DFT results

Task: estimate the PET-OMat-S (machine-learned potential) result for ordered MnAl0.75Ga0.25Ge in I4mm.
Answer: enthalpy of formation -0.20 eV/atom

Q: What does DFT (PBEsol) give for CaFeCoC2 in I-4m2?
A: The density of states within about 0.4 eV of the Fermi energy is 0.418 states/eV per atom.